Crystal	Symmetry	Case	Functional	Remark	Result
AuTe2I	No. 51	r2SCAN structure, axes b < c < a	r2SCAN + Boltzmann transport with a constant mean free path	this method missed its lab check; without dispersion, so weakly bound layers or chains may lie too far apart; its Fermi surface is small, so slight doping could change this greatly; so anisotropic that a polycrystal's value can lie far from the mean	Hall carrier density at 295 K from the absolute value of the average Hall coefficient 0.0415 ×10²² cm⁻³; μ_H/λ at 295 K (mean free path λ in nm) 6.37 cm2/V·s
CsCl-type ScAl(110) with 7.8 O atoms per nm², deposited at random and annealed	-	mean of 2 samples, 128 Å² surface cell	DFT-r2SCAN	the bare face reconstructs in this cell	mean length of the Al–O bonds joining the added atoms to the substrate 1.85 angstrom; mean length of the Sc–O bonds joining the added atoms to the substrate 2.08 angstrom